DFT results

Crystal	Symmetry	System	Theory	Remark	Result
Fe4NiAl5(110) surface	P4/mmm	8.1 Å film	DFT-PBEsol	-	mean distance to the nearest neighbour 2.456 Å; distance between the film's outermost nuclei 6.538 Å; shortest distance between two atoms 2.434 Å
Ru4Rh	P-3m1	(0001) surface, 21.3 Å film	DFT (r2SCAN)	-	mean distance to the nearest neighbour 2.628 Å; distance between the film's outermost nuclei 19.12 Å; shortest distance between two atoms 2.610 Å
HfNiGe2(100) surface	Pmn21	3.9 Å film	DFT (r2SCAN)	-	mean distance to the nearest neighbour 2.400 Å; distance between the film's outermost nuclei 2.753 Å; shortest distance between two atoms 2.335 Å
Nb4VIr5(110) surface	P4/mmm	4.0 Å film	DFT (r2SCAN)	-	mean distance to the nearest neighbour 2.618 Å; distance between the film's outermost nuclei 2.201 Å; shortest distance between two atoms 2.493 Å
B19′ TiPd(010) surface	-	11.3 Å film	DFT (r2SCAN)	-	mean distance to the nearest neighbour 2.649 Å; distance between the film's outermost nuclei 9.016 Å; shortest distance between two atoms 2.603 Å
ScHfTaO6	P42nm	(100) surface, 9.6 Å film	hybrid DFT (HSE06)	-	mean distance to the nearest neighbour 1.950 Å; distance between the film's outermost nuclei 9.222 Å; shortest distance between two atoms 1.848 Å
InGa3N2As2(11-20) surface	R3m	5.4 Å film	DFT-PBEsol	-	mean distance to the nearest neighbour 2.152 Å; distance between the film's outermost nuclei 4.948 Å; shortest distance between two atoms 1.877 Å
Mg2Zn3STe4(11-20) surface	R3m	8.6 Å film	DFT (r2SCAN)	-	mean distance to the nearest neighbour 2.543 Å; distance between the film's outermost nuclei 7.349 Å; shortest distance between two atoms 2.364 Å
LaRhPdSbAs	-	slab cut parallel to the (100) plane, about 9 Å thick (on the ordered crystal's own axes), with Ni for the outermost Rh	DFT-PBEsol	-	mean distance to the nearest neighbour 2.604 Å; height between the outermost atoms 7.071 Å; distance from a replaced site to the nearest atom of the rest of the film 2.291 Å
WCrFeAl(110) surface	F-43m	8.3 Å film	DFT-PBEsol	-	mean distance to the nearest neighbour 2.459 Å; distance between the film's outermost nuclei 6.548 Å; shortest distance between two atoms 2.401 Å
HfSSe	C2/c	two-dimensional crystal, 2 layers	HSE06+D3	-	mean distance to the nearest neighbour 2.572 Å; height between the outermost atoms 9.405 Å; mean spacing of the layers 6.232 Å
BaMgAuZn(11-20) surface	R3m	4.7 Å film	DFT (r2SCAN)	-	mean distance to the nearest neighbour 2.796 Å; distance between the film's outermost nuclei 3.027 Å; shortest distance between two atoms 2.544 Å
Mg2InBi(100) surface	Pmmn	10.5 Å film	DFT-PBEsol	doubtful: the cell's symmetry or starting geometry may have kept it from a lower structure	mean distance to the nearest neighbour 3.087 Å; distance between the film's outermost nuclei 7.955 Å; shortest distance between two atoms 3.050 Å
TiCoNiCu(110) surface	P4mm	6.3 Å film	DFT-PBEsol	-	mean distance to the nearest neighbour 2.411 Å; distance between the film's outermost nuclei 4.255 Å; shortest distance between two atoms 2.351 Å
CaYSeS(11-20) surface	R3m	4.0 Å film	DFT (r2SCAN)	-	mean distance to the nearest neighbour 2.652 Å; distance between the film's outermost nuclei 2.471 Å; shortest distance between two atoms 2.594 Å
W6Ag(100) surface	C2/m	9.4 Å film	DFT (r2SCAN)	-	mean distance to the nearest neighbour 2.571 Å; distance between the film's outermost nuclei 8.216 Å; shortest distance between two atoms 2.449 Å
SrCu2Sn(11-20) surface	R-3m	8.9 Å film	DFT (r2SCAN)	-	mean distance to the nearest neighbour 2.701 Å; distance between the film's outermost nuclei 6.927 Å; shortest distance between two atoms 2.569 Å
LiCeCu2P2	-	slab cut parallel to the (11-20) plane, about 8 Å thick, with Y for the outermost Ce	DFT-PBEsol	-	mean distance to the nearest neighbour 2.420 Å; height between the outermost atoms 6.072 Å; distance from a replaced site to the nearest atom of the rest of the film 2.719 Å
RhZn2Ga(010) surface	P21/m	4.1 Å film	DFT (r2SCAN)	-	mean distance to the nearest neighbour 2.510 Å; distance between the film's outermost nuclei 2.468 Å; shortest distance between two atoms 2.484 Å
CuSn4	P4/nbm	(101) surface, 8.6 Å film	DFT (r2SCAN)	-	mean distance to the nearest neighbour 2.664 Å; distance between the film's outermost nuclei 6.745 Å; shortest distance between two atoms 2.603 Å
NiSi(100) surface	Pmmn	8.8 Å film	DFT (r2SCAN)	-	mean distance to the nearest neighbour 2.295 Å; distance between the film's outermost nuclei 7.264 Å; shortest distance between two atoms 2.245 Å
YHf2N3	-	(11-20) film, about 10 Å thick (on the ordered crystal's own axes), with La for the outermost Y	DFT-PBEsol	-	mean distance to the nearest neighbour 2.197 Å; height between the outermost atoms 9.000 Å; distance from a replaced site to the nearest atom of the rest of the film 2.556 Å
AgGaO2	Pna21	(100) surface, 13.6 Å film	DFT (r2SCAN)	-	mean distance to the nearest neighbour 1.924 Å; distance between the film's outermost nuclei 12.52 Å; shortest distance between two atoms 1.776 Å
MgCd4S3Se2(11-20) surface	R3m	6.3 Å film	hybrid DFT (HSE06)	-	mean distance to the nearest neighbour 2.495 Å; distance between the film's outermost nuclei 4.727 Å; shortest distance between two atoms 2.371 Å